wurtzite AlN with Si on 8.33% of the cation sites and C on 8.33% of the anion sites, stress-free, one quasi-random Al44Si4C4N44 cell by HSE06 hybrid DFT => √(C_33^D/ρ) 11.16 km/s